When C1 Si1 Sn1 [#164] (-3% [1-100] uniaxial strain) is calculated with r²SCAN, the N(E) within ~0.2 eV of EF is 0.095 states/eV per atom, the strain energy is 9.788 meV/atom and the uniaxial stress (+ tensile, − compressive) is -5.769 GPa.
We ran HSE06 on Au1 Hf1 Zr2 [#123] and found that its N(E) within ~0.2 eV of EF is 0.558 states/eV per atom and its average band velocity magnitude at EF is 2.898 10⁵ m/s.
When As3 Ga3 In2 P2 [#44] (-1% (001) biaxial strain) is calculated with HSE06, the calculated band gap is 1.14 eV.
When Ge1 S2 Se2 Si1 [#5] is calculated with PET-OMat-S (machine-learned potential), the Hill shear modulus is 12.91 GPa, the modulus of elasticity (Hill average) is 31.12 GPa, the Hill-averaged Poisson ratio is 0.205, the longitudinal acoustic velocity (polycrystalline average) is 3.225 km s⁻¹, the transverse sound velocity vt of the polycrystalline aggregate is 1.963 km s⁻¹ and the Debye temperature derived from elastic moduli is 216.1 K.
We ran HSE06 on TaTi2W3 [Amm2] and found that its calculated band gap is 0.00 eV.
We ran PET-OMat-S (machine-learned potential) on Co1 Fe5 [#65] (constrained to the Fe5Ir lattice) and found that its lowest ω_opt(Γ) (< 0 if imaginary) is 154.4 cm^-1.
We ran LDA on ordered Sn0.125Ge0.125Si0.75 [#156] (remark: without LO-TO splitting) and found that its highest-frequency Γ mode without LO–TO splitting is 489 cm^-1.
We ran revTPSS on Al4 Ca1 Mg1 [#216] and found that its N(E) within ~0.2 eV of EF is 0.436 states/eV per atom.